{"formula": "Zr2GeSiO8", "sg": "P-4m2", "xc": "PBE0@PBE", "calculated minimum direct band gap [eV]": 7.141}
{"formula": "TiSiO4", "sg": "P63", "case": "constrained to the GeSiO4 lattice", "xc": "PBE", "remark": "doubtful", "calculated minimum direct band gap [eV]": 4.324}
{"formula": "NaYAsBr", "sg": "R3m", "case": "at 4 GPa", "xc": "BLYP", "calculated minimum direct band gap [eV]": 2.272}
{"formula": "Sc2Ag5Al", "sg": "R-3m", "xc": "PBE", "calculated band gap [eV]": 0.0}
{"formula": "MgCd2O3", "sg": "P-3m1", "case": "-2% biaxial strain in the (0001) plane", "xc": "PBE", "lowest optical phonon frequency at Γ (imaginary shown as negative) [cm-1]": 89.88}
{"formula": "L21 MnFe2Si", "observed": "saturation moment per atom 0.44 μB (L2_1)", "xc": "LDA", "net magnetic moment μ [μB/atom]": 0.8}
{"formula": "Hf2NbTi3C6", "sg": "C2/m", "xc": "MACE-MPA-0 (machine-learned potential)", "remark": "without LO-TO splitting", "highest-frequency Γ mode without LO–TO splitting [cm-1]": 690}
{"formula": "ZrGeSi4N8", "sg": "Pm", "case": "uniaxial [001] strain of +3%, laterally clamped", "xc": "PBE", "energy relative to the unstrained structure [meV per atom]": 9.679, "uniaxial normal stress (compression negative) [GPa]": 8.584}